Calculated properties

* Si-O bond breaking by H3PO4(aq) in SiO2 modeled as a Si(OH)3-OSiH3 cluster, 3 further explicit waters, etchant at 1 mol/L, associative path: ωB97M-V/SMD//B3LYP-D4 (remark: this method missed its lab check) ΔG of the reactant complex vs. separated reactants (25 °C) 15.0 kJ mol⁻¹
* reaction in which Br2 in water oxidizes the aluminum–nitrogen bond of the AlN model cluster Al(OH)2(H2O)-NH2, 3 further explicit waters, etchant at 1 mol/L, multistep oxidation: ωB97M-V/C-PCM//B3LYP-D4 (remark: this method missed its lab check; includes the metal's uptake of water; the metal may hold too few waters) ΔG of the reactant complex vs. separated reactants (25 °C) 18.7 kJ mol⁻¹, first transition-state free energy referenced to the reactants at infinite separation (nitrogen–bromine bond formation, 25 °C) 91.3 kJ mol⁻¹, G(INT1) − G(separated reactants), intact bond, metal with no new group other than water, 25 °C 23.4 kJ mol⁻¹, Gibbs energy of the second intermediate relative to the separated reactants, with the bond intact and no new group other than water on the metal after the oxidant has split, 25 °C 3.6 kJ mol⁻¹, free energy of the product complex with respect to the isolated reactants at 25 °C -3.6 kJ mol⁻¹
* Si-Si cleavage reaction between F⁻(aq) and the SiF3-SiH2OH cluster model of silicon, 3 further explicit waters, etchant at 1 mol/L, associative path: ωB97M-V/C-PCM//B3LYP-D4 (remark: this method missed its lab check) ΔG of the reactant complex vs. separated reactants (25 °C) 1.7 kJ mol⁻¹, first transition-state free energy referenced to the reactants at infinite separation (silicon–fluorine bond formation, 25 °C) 10.4 kJ mol⁻¹, Gibbs energy change from the separated reactants to the first intermediate (adduct) at 25 °C -36.7 kJ mol⁻¹, Gibbs energy of the second transition state relative to the separated reactants (Si-O forms, Si-Si breaks and H transfer, 25 °C) 40.7 kJ/mol, relative free energy of the bond-cleaved second intermediate bearing a new group on its center (25 °C, sum of isolated reactants set to zero) 11.6 kJ mol⁻¹, Gibbs free energy change at 25 °C from the separated reactants to the third transition state (4 H transfers) 22.8 kJ mol⁻¹
* the aqueous cleavage of the Si-N bond of Si(NHSiH3)3-NH2 (a cluster model of silicon nitride) by H3PO4 with H3O⁺, 3 further explicit waters, etchant at 1 mol/L, its parts already together, associative path: LC-ωPBE-D3(BJ)/SMD//B3LYP-D4 (remark: this method missed its lab check) ΔG of the reactant complex vs. separated reactants (25 °C) -18.1 kJ mol⁻¹, first transition-state free energy referenced to the reactants at infinite separation (silicon–oxygen bond formation, 25 °C) -9.7 kJ mol⁻¹, Gibbs energy change from the separated reactants to the first intermediate (adduct) at 25 °C -25.2 kJ mol⁻¹, Gibbs free energy of the second transition state (H transfer) relative to the separated reactants at 25 °C -28.2 kJ mol⁻¹, relative free energy at 25 °C of the adduct formed as the second intermediate, with the sum of the isolated reactants set to zero -52.2 kJ mol⁻¹, free energy of the third transition state (Si-N bond breaking) with respect to the isolated reactants at 25 °C -32.9 kJ mol⁻¹
* Si nitride Si-N scission by HF (Si(OH)3-NH2 cluster, aqueous phase), 2 further explicit waters, etchant at 1 mol/L, associative path: ωB97M-V/C-PCM//B3LYP-D4 (remark: this method missed its lab check) ΔG of the reactant complex vs. separated reactants (25 °C) 5.9 kJ mol⁻¹, first transition-state free energy referenced to the reactants at infinite separation (silicon–fluorine bond formation, 25 °C) 21.9 kJ mol⁻¹, ΔG of the adduct intermediate with respect to the separate reactants at 25 °C -43.3 kJ mol⁻¹, relative free energy of TS2 at 25 °C (Si-N cleavage, separated reactants taken as zero) -20.2 kJ mol⁻¹, free energy of the product complex with respect to the isolated reactants at 25 °C -49.0 kJ mol⁻¹
* H3PO4-induced Nb–N bond rupture in the oxidized niobium nitride surface model NbO(OH)2-NHNbO(OH)2 under aqueous conditions, 3 further explicit waters, etchant at 1 mol/L, a path on which the metal first binds the new group: PBE0-D3(BJ)/SMD//B3LYP-D4 (remark: this method missed its lab check; includes the metal's uptake of water; the metal may hold too few waters; forms with a further bridge, which can be much lower, were left out) ΔG of the reactant complex vs. separated reactants (25 °C) -61.3 kJ mol⁻¹, first transition-state free energy referenced to the reactants at infinite separation (niobium–oxygen bond formation, 25 °C) -46.6 kJ mol⁻¹, Gibbs free energy of the first intermediate (bond intact, new non-water ligand on the metal) relative to the separated reactants at 25 °C -51.1 kJ mol⁻¹, Gibbs free energy of the second transition state (H transfer) relative to the separated reactants at 25 °C -48.2 kJ mol⁻¹, G_rel of intermediate 2 after coordination of a new non-water ligand to the metal and before bond cleavage (25 °C, reference: separated reactants) -94.4 kJ mol⁻¹, free energy of the third transition state (Nb-N bond breaking) with respect to the isolated reactants at 25 °C -57.1 kJ mol⁻¹
* aqueous cleavage of the In-O bond of In(OH)2(H2O)-OSn(OH)3 (a cluster model of an oxide of In, Ga, Zn or Sn, such as IGZO or ITO) by oxalic acid, 3 further explicit waters, etchant at 1 mol/L, a path on which the metal first binds the new group: ωB97M-V/C-PCM//B3LYP-D4 (remark: this method missed its lab check; includes the metal's uptake of water; the metal may hold too few waters; forms with a further bridge, which can be much lower, were left out) ΔG of the reactant complex vs. separated reactants (25 °C) -59.4 kJ mol⁻¹, first transition-state free energy referenced to the reactants at infinite separation (indium–oxygen bond formation, 25 °C) -23.2 kJ mol⁻¹, Gibbs free energy of the first intermediate (bond intact, new non-water ligand on the metal) relative to the separated reactants at 25 °C -123.5 kJ mol⁻¹, G_rel of intermediate 2 after coordination of a new non-water ligand to the metal and before bond cleavage (25 °C, reference: separated reactants) -158.8 kJ mol⁻¹, free energy of the product complex with respect to the isolated reactants at 25 °C -57.3 kJ mol⁻¹
* Si-N cleavage by aqueous HF/HCl in a Si(CH3)(NH2)2-NHSiH3 cluster representing SiCN, 3 further explicit waters, etchant at 1 mol/L, its parts already together, associative path: LC-ωPBE-D3(BJ)/SMD//B3LYP-D4 (remark: this method missed its lab check) ΔG of the reactant complex vs. separated reactants (25 °C) -42.3 kJ mol⁻¹, first transition-state free energy referenced to the reactants at infinite separation (silicon–fluorine bond formation, 25 °C) -28.0 kJ mol⁻¹, Gibbs energy change from the separated reactants to the first intermediate (adduct) at 25 °C -104.5 kJ mol⁻¹, relative free energy at 25 °C of the adduct formed as the second intermediate, with the sum of the isolated reactants set to zero -49.9 kJ mol⁻¹, relative Gibbs energy of intermediate 3 (adduct, 25 °C, separated reactants = 0) -86.8 kJ mol⁻¹, free energy of the product complex with respect to the isolated reactants at 25 °C -137.0 kJ mol⁻¹